Computed values

DFT-r2SCAN predicts that hexagonal YAuGa (P6̄m2) has a Fermi-level DOS including spin-orbit effects of 0.30 per eV per atom.